DFT results

Compound	Symmetry	Case	Functional	Result
Cd2Hg3ZnS6	Cm	at 8 GPa	DFT-r2SCAN	longest distance from Cd to its first shell of neighbours 2.487 Å; change in volume -10.95 %
Hf-Mn-Au compound HfMnAu6	C2/m	under uniaxial strain of +1.2% in the [010] direction	DFT-HSE06	calculated band gap 0.00 eV